| compound | space group | case | method | remark | result |
|---|---|---|---|---|---|
| the gas-phase protolysis TiF4 + HCl → TiClF3 + HF | - | - | transition-state theory with Eckart tunneling on PBE0-D3(BJ)//ωB97X-D3(BJ) | the same calculation in ωB97M-V missed its lab check on rates | log10 of the rate constant in cm³ molecule⁻¹ s⁻¹ (100 °C, high-pressure limit) -19.1; log10 of the rate constant in cm³ molecule⁻¹ s⁻¹ (200 °C, high-pressure limit) -17.7; log10 of the rate constant in cm³ molecule⁻¹ s⁻¹ (300 °C, high-pressure limit) -16.8; log10 of the rate constant in cm³ molecule⁻¹ s⁻¹ (400 °C, high-pressure limit) -16.1 |
| free-standing slab model of the anatase (I41/amd) TiO2 (110) surface containing 13 cation layers | - | adsorbate-free | r²SCAN+rVV10 | not checked against measurements | mean cation Bader charge in cation layer 7 (counted from the surface, mean of both faces) 2.36 e |
| anatase-phase TiO2 | - | (001) film strained 50% of the way to the lattice of SrRuO3, space group I41/amd, the ideal anatase cell's axes a ≤ b | DFT-PBEsol | the same calculation in PBEsol on the r2SCAN+rVV10 structure missed its lab check | optical permittivity along a 6.89; optical permittivity along b 6.89; optical permittivity along c 6.40 |
| vacant O site in amorphous InGaZnO4 (270 K/ps quench) | - | sample-averaged | HISS + transition-state theory with r²SCAN prefactors | a learned potential made the glass; not checked against measurements | log10 of the defect's diffusivity in cm²/s (at 100 °C, Fermi level at the conduction band minimum, with trapping at charge 0) -27.0; log10 of the defect's diffusivity in cm²/s (at 200 °C, Fermi level at the conduction band minimum, with trapping at charge 0) -21.5; log10 of the defect's diffusivity in cm²/s (at 300 °C, Fermi level at the conduction band minimum, with trapping at charge 0) -17.9; log10 of the defect's diffusivity in cm²/s (at 400 °C, Fermi level at the conduction band minimum, with trapping at charge 0) -15.3 |
| monoclinic (P21/c) HfO2 with In on 12.5% of the cation sites and compensating vacancies on 3.12% of the O sites | - | stress-free, one quasi-random Hf28In4O62 cell | DFT (r2SCAN) | not checked against measurements | mean optical permittivity 4.46 |
| single Pt adatom on the Cu(100) surface | - | - | r²SCAN+rVV10 | - | distance to the nearest Cu atom (at its lowest site) 2.44 Å; height above the clean surface's outermost atom (at its lowest site) 1.64 Å; Bader charge (at its lowest site) -0.56 e; magnitude of its Hirshfeld spin moment (at its lowest site) 0.00 μB |
| bare W(110) | - | reaction Hf(NMe2)4 → C8H23HfN4* + H* (by C-H scission; Hf(NMe2)4 = tetrakis(dimethylamido)hafnium) at a full inhibitor layer of benzenethiol (bound by PhSH → C6H5* + S* + ½ H2; 2.0 per nm²), less one molecule per cell,, 1.48 nm² cell, gas at 10 Pa | transition-state theory on optB88-vdW//r²SCAN+rVV10 | not checked against measurements; with estimated vibrations | Arrhenius activation energy of the reaction from the adsorbed state (250 °C) 0.61 eV; log10 of the rate constant of the reaction from the adsorbed state in s⁻¹ (250 °C) 7.2; log10 of the reverse rate constant in s⁻¹ (250 °C) 2.9; log10 of the reaction probability per collision (250 °C) -2.1 |
| bare Co(0001) | - | reaction [C6H5N]H* + MoO2Cl2 → [C6H5N]MoO2Cl* + HCl at a full inhibitor layer of aniline (bound by aniline → C6H6N* + ½ H2; 2.0 per nm²), 1.47 nm² cell, gas at 10 Pa | transition-state theory on optB88-vdW//r²SCAN+rVV10 | not checked against measurements; the separated products may be too high; with estimated vibrations | Arrhenius activation energy of desorption of the gaseous product (400 °C) 0.35 eV; log10 of the rate constant of desorption of the gaseous product in s⁻¹ (400 °C) 12.4 |
| gas-phase dissociative electron attachment e⁻ + SnMe3(NCO) → SnMe3⁻ + NCO | - | - | B2GP-PLYP-D3(BJ)//ωB97X-D3(BJ) | not checked against measurements | thermochemical threshold energy at 0 K 2.76 eV |
| reaction C6F14(g) + e⁻ → CF3CF2CF2CF2CF2CF2⁺(g) + F⁻(g) + e⁻ | - | parent molecule: perfluorohexane | ωB97M-V//ωB97X-D3(BJ) | not checked against measurements | thermochemical threshold energy at 0 K 10.79 eV |
| bare TiN(100) | - | ordered monolayer of the amine C12H27N (R-NH2 → RNH2*, R = dodecyl), 4.48 molecules per nm², 2 per cell | r²SCAN+rVV10 on rev-vdW-DF2 geometries | this kind of calculation missed its lab check; such changes were mostly too negative | change in work function on coating -1.84 eV |
| Al3Cu2 | P-3m1 | Cu-rich by 0.2 at.% | PBEsol + transition-state theory with r²SCAN vibrations | the same calculation in r2SCAN missed its lab check on diffusion in compounds; a lower path may exist | Arrhenius activation energy at 300 °C of the net-transport (not tracer) diffusivity of Cu (in the basal plane) 1.30 eV; log10 of the net-transport (not tracer) diffusivity of Cu in cm²/s at 100 °C (in the basal plane) -19.0; log10 of the net-transport (not tracer) diffusivity of Cu in cm²/s at 300 °C (in the basal plane) -12.9; log10 of the net-transport (not tracer) diffusivity of Cu in cm²/s at 400 °C (in the basal plane) -11.2 |